Computed values

PBEsol run on Pt3NiGe2Si2 [No. 6], +1% isotropic strain within the (100) plane finished: cell length a = 5.422 Å, length of lattice vector b = 3.631 Å, c lattice constant = 6.097 Å, crystallographic density Dx = 11.70 g/cm^3, mean NN distance = 2.407 Å, shortest Si nearest-neighbour distance = 2.353 Å
PBE run on Ba2ZrTiO6 [No. 225] finished: energy relative to the P4/mmm phase = -14.48 meV atom⁻¹
PBE run on Al4AsSb3 [No. 115] (remark: doubtful) finished: average high-frequency dielectric constant = 11.95
MACE-MPA-0 (machine-learned potential) run on WTiCSi [No. 160] finished: K0 = 187 GPa